Calculated properties

BeB2C2 [Pnnm, No. 58] / SCAN0 / calculated lowest direct band-gap energy E_dir 3.600 eV
Zn2SSe [I-42d, No. 122] / DFT-LDA / calculated band gap Eg 1.60 eV
Lu2S [P63mc, No. 186] / HSE (remark: without LO-TO splitting) / highest Γ-point phonon frequency 287 cm^-1
Ti2ZrC [C2/m] / r²SCAN (remark: without LO-TO splitting) / highest Γ-point phonon frequency 636 cm^-1
Ti2ZnSn [P4/mmm] / GGA-PBEsol / formation energy per atom -0.34 eV/atom
MnGa2S3O [P1] / HSE / V/N 20.0 A^3/atom
BaVO2H [P4/mmm, No. 123] / WC / density of states within about 0.2 eV of the Fermi energy 0.431 states/eV per atom / spin polarisation near the Fermi level 79.44 % / largest local magnetic moment (spin contribution) 1.518 μB
SnGe8Pb3 [Pmm2], at 1.5 GPa / r²SCAN / density of states within about 0.4 eV of the Fermi energy 0.139 states/eV per atom
BeZn2CdSeTe3 [Pm, No. 6] / MACE-MPA-0 (machine-learned potential) / bulk elastic modulus 49 GPa
In2Ga2S3Se [R3m, No. 160], +2% (0001) biaxial strain / r²SCAN+D3(BJ)+SOC / V/N 25.4 A^3/atom
HfNiCuIn [F-43m, No. 216] / r²SCAN / calculated band gap Eg 0.00 eV
Sc2Se [P-3m1, No. 164] / revTPSS / formation energy per atom -1.08 eV/atom
AgAuZnGeSe4 [I-4, No. 82] / GGA-PBEsol / formation energy per atom -0.23 eV/atom
actinium(III) oxide [P-3m1, No. 164], pressurized to 12 GPa / HSE / unit-cell parameter a 4.016 Å / unit cell dimension c 5.903 Å / D_calc 10.11 g/cm3 / average nearest-neighbour interatomic distance 2.471 Å / shortest O–neighbor distance in the first coordination shell 2.411 Å / d_max from O to its first coordination shell 2.709 Å [experimental value: Ac2O3 (hexagonal La2O3 type, P-3m1) at ambient pressure: density 9.19 g/cm³ (X-ray diffraction); Ac2O3 (hexagonal, P-3m1) at ambient pressure: a = 4.08, c = 6.3 Å]
NaGeP [P3m1, No. 156] / WC / effective mass of electrons 0.25 m0
Ge2BiGaTe5 [Cm, No. 8] / HSE / calculated band gap Eg 0.57 eV
RbTlI2 [R3m, No. 160] / PET-MAD-S 1.6 (machine-learned potential) / elastic stiffness constant C44 9.69 GPa / Poisson's ratio (Voigt–Reuss–Hill average) 0.316 / vL (polycrystal) 1.986 km s⁻¹ / vt (polycrystal) 1.029 km s⁻¹ / ΘD (elastic) 94.97 K
Co3Si [Fm-3m] / LAK / magnetization M 1.21 μB per atom
MgPd5 [Cmmm, No. 65], pressurized to 1.5 GPa / MS2 / density of states within about 0.2 eV of the Fermi energy 0.954 states/eV per atom
Na2CdGeS4 [I-4, No. 82] / HSE / calculated lowest direct band-gap energy E_dir 3.464 eV / Voigt–Reuss–Hill shear modulus 11.26 GPa / E_VRH 30.45 GPa / elastic stiffness constant C11 58.26 GPa / elastic stiffness constant C12 26.50 GPa / elastic stiffness constant C13 31.49 GPa
NaAgMgSnS4 [I-4, No. 82] / r²SCAN / formation energy per atom -0.91 eV/atom
Pt4TeS3Se4 [Cm] / r²SCAN+D3(BJ) / V/N 20.8 A^3/atom
YTa3Al8 [R3m] / GGA-PBEsol / elastic stiffness constant C33 199.0 GPa / elastic stiffness constant C44 94.80 GPa / Poisson's ratio (Voigt–Reuss–Hill average) 0.229 / vL (polycrystal) 5.797 km s⁻¹ / vt (polycrystal) 3.438 km s⁻¹ / ΘD (elastic) 445.6 K
Fe3MnB2 [Fmm2, No. 42] / SevenNet-l3i5 (machine-learned potential) / V/N 9.0 A^3/atom
Ba2SrPbSe4 [P2/m, No. 10] / PET-OMat-S (machine-learned potential) / V/N 34.0 A^3/atom
SrNbNO2 [P4mm, No. 99] / Hartree-Fock (remark: doubtful: it relaxed to a cell whose proportions differ from the given one's by over 8%) / V/N 15.0 A^3/atom
TiAlC2 [P4/mmm, No. 123] / GGA-PBEsol / formation energy per atom -0.10 eV/atom
Fr2NaGaF6 [Fm-3m] / r²SCAN / lowest zone-centre optic mode frequency (negative when imaginary) 65.47 cm^-1
ZrCuAl [Imma] / optB88-vdW (remark: doubtful: a missing or small moment may come from starting with too little spin, or none) / magnetization M 0.00 μB per atom
HfGe2 [Cmcm], +2% uniaxial strain along [001] / r²SCAN (remark: without LO-TO splitting) / highest Γ-point phonon frequency 227 cm^-1
RbAg3Te2 [P-3m1, No. 164], +0.8% (0001) biaxial strain / GGA-PBEsol (remark: without LO-TO splitting) / highest Γ-point phonon frequency 229 cm^-1
Cd4SSeTe2 [R3m, No. 160], -1% (0001) biaxial strain / PET-MAD-S 1.6 (machine-learned potential) / V/N 30.6 A^3/atom